Computed values

Q: What does HSE06 give for trigonal GaTaTiC (P-3m1) (+1.5% biaxial strain in the (0001) plane)?
A: The computed band gap is 0.00 eV.

Task: estimate the vdW-DF2 result for tetragonal Zn$_4$Cu$_2$Ag (I4/mmm).
Answer: volume 16.5 Å^3/atom

Task: estimate the r²SCAN result for tetragonal Al$_2$CaSe$_4$ (I422).
Answer: a-axis lattice constant 7.592 Å, c lattice constant 6.169 Å, calculated density 3.829 g/cc and average distance from each atom to its closest neighbor 2.511 Å

Task: estimate the r2SCAN+rVV10 result for cubic NbAlPb$_2$O$_6$ (Fm-3m).
Answer: volume 12.0 Å^3/atom

Q: What does MACE-MPA-0 (machine-learned potential) give for Hg2Be3S3Te2 (R3m)?
A: The volume is 22.0 Å^3/atom.

Q: What does r²SCAN give for monoclinic In$_2$BNP$_2$ (Cm)?
A: The first-shell ⟨d⟩ at the In site is 2.213 Å.

Task: estimate the HSE06 result for orthorhombic In$_2$S$_2$Se (Immm) (on the lattice of Sc2S2Se).
Answer: average distance from each atom to its closest neighbor 2.596 Å and average nearest-neighbor distance at the 6-coordinate In site 2.614 Å

Task: estimate the r²SCAN result for monoclinic SnMg$_2$S$_3$O (Cm).
Answer: wavenumber of the lowest-lying optical phonon at the Brillouin zone centre (negative if imaginary) 85.41 cm⁻¹

Task: estimate the HSE06 result for cubic WMo$_3$O$_8$ (Pm-3m) (remark: doubtful: the cells may be in different spin or electronic states, so their differences needn't come from the stated change).
Answer: net magnetization 0.33 μB per atom

Q: What does PBEsol give for orthorhombic AuAsS (Pnma)?
A: The wavenumber of the lowest-lying optical phonon at the Brillouin zone centre (negative if imaginary) is 17.62 cm⁻¹.

Task: estimate the PET-OMAD-S (machine-learned potential) result for Ga2AsSb (Pmm2).
Answer: elastic-constant Debye temperature T$_D$ 266.3 K

Q: What does PBEsol give for tetragonal Hf$_2$Y$_2$GeSi (P4mm)?
A: The elastic constant C$_{33}$ is 183.4 GPa, the elastic constant C$_{44}$ is 49.90 GPa, the orientationally averaged unscreened plasma frequency is 2.868 eV, the c-axis Drude plasma frequency is 1.459 eV, the product of resistivity and electron mean free path, averaged over directions is 19.17 10⁻¹⁶ Ω m² and the product of resistivity and electron mean free path in the ab plane is 14.39 10⁻¹⁶ Ω m².

Task: estimate the PBEsol result for hexagonal Mg$_3$Rh$_2$Ba (P6/mmm).
Answer: DOS near E$_F$ (about ±0.2 eV) 0.493 states/eV per atom, isotropic shear modulus μ (Hill approximation) 25.65 GPa, VRH Young's modulus 67.63 GPa, elastic constant C$_{11}$ 80.31 GPa, elastic constant C$_{12}$ 43.78 GPa and elastic constant C$_{13}$ 54.08 GPa

Q: What does HSE06 give for tetragonal RuNiSrGe$_2$ (I-4m2) (+1.5% biaxial strain in the (001) plane) (remark: without LO-TO splitting)?
A: The top zone-centre optical mode is 273 cm⁻¹.

Q: What does r2SCAN+SOC give for YTiRuAg (P4mm)?
A: The enthalpy of formation is -0.35 eV atom⁻¹.

Q: What does HSE06 give for monoclinic TaHf$_2$ZrN$_4$ (P2/m)?
A: The DOS near E$_F$ (about ±0.2 eV) is 0.331 states/eV per atom.